Crystal & System & Method & Remark & Alloy formation energy relative to the end-member carbon and silicon sheets [meV atom⁻¹] \\
\hline
C5Si3 & two-dimensional (2D) nanosheet & CHGNet 0.3.0 (machine-learned potential) & doubtful: the cell and its end members may not have kept one structure & 474.8 \\